DFT results

formula & symmetry & case & functional & result \\
\hline
scandium hafnium nitride ScHf$_{3}$N$_{2}$ & P-3m1, #164 & (10-11) face & r2SCAN & surface energy 1.9 J/m² \\
intermetallic Mn$_{3}$Zn$_{11}$ & Cmmm, #65 & - & r2SCAN & volume 14 Å³ per atom \\
barium copper silicide Ba$_{3}$Cu$_{3}$Si$_{2}$ & Cmcm, #63 & - & rev-vdW-DF2 & volume 26 Å³ per atom \\
Ti3GeO8 & Cmmm & gap: HSE06, wavelength: 589, thickness: 500 & r2SCAN+rVV10 with independent particles and HSE06's gap & spread of the onset of absorption between polarisations 0.41 eV; absorption coefficient at 589 nm 0.00 per μm; limiting solar efficiency of a film 500 nm thick 0.6 %; electronic permittivity by independent particles 5.45; Abbe number 18.6 \\